Computed values

## TaVO5 [Pmn21]
PBEsol results
remark: doubtful
heat of formation: -2.59 eV atom⁻¹

## trigonal PtHf4S2Se8 [P3m1]
HSE03 results
computed minimum direct energy gap: 1.456 eV

## VSnS4 [P-3m1]
PBE+D3(BJ) results
remark: doubtful
D(E) averaged from about 0.2 eV below to about 0.2 eV above EF: 0.292 states/eV per atom
spin polarization P close to the Fermi level: 90.85 %

## cubic Li2O [Fm-3m], biaxially strained by +2.4% in the (110) plane
PBE+D3 results
energy relative to the unstrained structure: 5.423 meV atom⁻¹
mean in-plane stress (negative in compression): 4.099 GPa

## Rb2NaBiCl6 [P4/mmm], on the lattice of Rb2AgBiCl6
PBE results
average nearest-neighbor distance: 2.837 Å
mean Na-site bond distance (CN = 6): 2.824 Å

## tetragonal Al2AsP [P-4m2], uniaxial ε_[110] = -1.5%, ε⊥ = 0
PBE results
static dielectric constant: 10.9

## rhombohedral Rb4STe [R-3m]
r2SCAN results
V/N: 45.4 Å³ per atom

## monoclinic NiTi2TaSi4 [Pm]
revPBE results
computed band gap Eg: 0.00 eV